Calculated properties

LuNiPb (P63mc)
functional: PET-OMat-S (machine-learned potential)
mean atomic volume: 20.9 A^3/atom

Nb3B4 (Immm), under uniaxial strain of +1.2% in the [100] direction
functional: optPBE-vdW
theoretical energy gap: 0.00 eV
lab value: unstrained Nb3B4 (Immm): band gap = 0 eV (metallic, no gap)

ordered Hf0.5Ti0.5Nb0.5Ta0.5C2 (P-1), (100) plane strained biaxially by -2.4%
functional: HSE
DOS within ~0.4 eV of E_F: 0.223 states/eV per atom
strain-induced change in total energy: 27.37 meV/atom
mean biaxial stress (tension positive): -17.02 GPa

ordered CuIn0.5Al0.5S1.5Te0.25Se0.25 (P1)
functional: HSE
mean atomic volume: 21.4 A^3/atom

Pd5Cu (P4/mmm)
functional: PBEsol+SOC
DOS within ~0.2 eV of E_F: 1.728 states/eV per atom

Fe2Te3 (R-3)
functional: DFT-LDA
net magnetic moment μ: 0.40 μB per atom

MnRhNiAl (Pmmm)
functional: PET-OMat-S (machine-learned potential)
ΔE_f: -0.52 eV atom⁻¹

Ti4InPbN2 (P-6m2)
functional: r2SCAN-L
theoretical energy gap: 0.00 eV

Ca8Zn6AlCd (Cmmm)
functional: r²SCAN
ρ: 3.529 g/cm3
average nearest-neighbor distance: 3.169 Å
mean Al-site bond distance (CN = 8): 3.203 Å

In4SeS3 (Cm)
functional: HSE06+D3(BJ)
theoretical energy gap: 1.41 eV

C5OsSe5 (C2/c)
functional: HSE
remark: doubtful: it includes the strain energy of another functional's geometry
ΔE_f: 1.04 eV atom⁻¹

ScGaSi2 (P-3m1)
functional: GGA-PBEsol
ΔE_f: -0.35 eV atom⁻¹